amorphous InGaZnO4, O atom (bonded to 2 In, 1 Ga and 1 Zn; 2.94 Å from the defect) at an O vacancy holding one H (charge +1; as H on metal; the missing O was bonded to 1 In, 1 Ga and 1 Zn; nearest metals Zn at 1.9 Å, Ga at 2.0 Å, In at 2.2 Å, Ga at 2.6 Å and Ga at 2.9 Å)
functional: LAK on r2SCAN geometries
remark: such values missed their lab check; a learned potential made the glass; the sign means little, as η is near 1
oxygen-17 quadrupolar coupling C_Q: 1.25 MHz